Compound & Symmetry & Method & low-frequency dielectric constant \\
\hline
CsIO$_3$ (caesium iodate) & R3m & PBEsol & 7.3 \\